First-principles data

With r2SCAN+rVV10, we obtain for Cs3As (cesium arsenide) (P63cm, No. 185) a formation energy from the elements of -0.5 eV/atom.
Calculations on intermetallic U3Rh2HgZn3 (P-62m, No. 189) with r2SCAN meta-GGA yield a ρ of 12.15 g/cm^3, an energy relative to the most stable decomposition products of 20 meV/atom, an E_coh of 3.92 eV/atom and a D(E_F) of 0.81 per eV per atom.